DFT results

BiSbI6 (R3)
functional: PBE+D3
remark: doubtful: it includes the strain energy of another functional's geometry
formation energy from the elements: -0.8 eV per atom

barium zirconium tin oxide Ba₃Zr₂SnO₉ (Cmmm)
functional: PBE
formation energy from the elements: -2.9 eV per atom

Rb₄MoSe₃S (R3m)
functional: PBE
formation energy from the elements: -0.8 eV per atom

In₆AlGaAs₄Sb₄ (Pm)
functional: PET-OMAD-S (machine-learned potential)
formation energy from the elements: -0.1 eV per atom

indium gallium aluminum oxide InGaAl₂O₆ (R3)
functional: PBEsol+D3(BJ)
formation energy from the elements: -2.5 eV per atom

rocksalt NiH
functional: PBEsol
formation energy from the elements: -0.1 eV per atom
measured: formation enthalpy -0.0228 eV/atom

K3Mg2CdF9 (P-3m1)
functional: PBEsol
formation energy from the elements: -3.0 eV per atom

MoSeTe (Pm)
functional: rSCAN
remark: doubtful: it includes the strain energy of another functional's geometry
formation energy from the elements: -0.5 eV per atom